DFT results

Within BSE on r²SCAN, ScSbS3 (Pnma) (element: S) is found to have a Bethe-Salpeter exciton binding energy Eb of the first S 1s absorption peak of -0.3 eV and a S K-edge linear dichroism of 0.36 Mb. Rb2AgPS4 (P-1) (element: S) was studied in BSE on r²SCAN, where its Bethe-Salpeter exciton binding energy Eb of the first S 1s absorption peak equals 2.3 eV and its S K-edge linear dichroism equals 0.70 Mb. orthorhombic CuAlSnS4 (copper aluminum tin sulfide) (No. 74) (element: S, site: S2) was studied in BSE on r²SCAN, where its Bethe-Salpeter exciton binding energy Eb of the first S 1s absorption peak equals -0.1 eV and its S K-edge linear dichroism equals 0.29 Mb. Within BSE on r²SCAN, orthorhombic As2S5 (No. 43) (element: S, site: S2) is found to have a Bethe-Salpeter exciton binding energy Eb of the first S 1s absorption peak of 1.5 eV and a S K-edge linear dichroism of 0.32 Mb.